beta-InGaO3(001) slab, film 17.7 angstroms in thickness; PBEsol; surface energy: 1.44 J/m2
PtNiSi2 [P4mm], (110) surface, 9.2 Å film; r2SCAN (remark: doubtful: the cells may differ in a second way, such as a distortion that only some of them made, so their differences needn't come from the stated change); density of states within about 0.2 eV of the Fermi level: 0.191 states/eV per atom
monoclinic MoPtS3Se [Pm], 2D form, thickness of 2 layers; r2SCAN+rVV10; calculated band gap: 0.32 eV
C11b Cr2Al, Sn_Al defect, substituted fraction x = 1/9; PBE; lattice constant a: 2.969 Å; lattice constant c: 8.722 Å; mean distance from the doped site to its 14 nearest neighbours: 2.791 Å; change in volume per atom: 1.617 %